Simulation summary

Task: estimate the PET-OMAD-S (machine-learned potential) result for SrCa5V4O14 (Amm2) (remark: doubtful: the cell and its end members may not have kept one structure).
Answer: energy of mixing from Sr3V2O7 and Ca3V2O7 in the I4/mmm structure 8.705 meV/atom

Q: What does BEEF-vdW give for Sr3Ca3V4O14 (Cmmm) (remark: doubtful: it includes the strain energy of another functional's geometry)?
A: The energy of mixing from Sr3V2O7 and Ca3V2O7 in the I4/mmm structure is 8.300 meV/atom.